orthorhombic Ba4Pd8As4Bi3Sb (Amm2) by MS-PBEl (remark: doubtful: it includes the strain energy of another functional's geometry) => formation energy referenced to the I4/mmm phases of BaPd2AsSb and BaPd2AsBi 0.034 meV atom⁻¹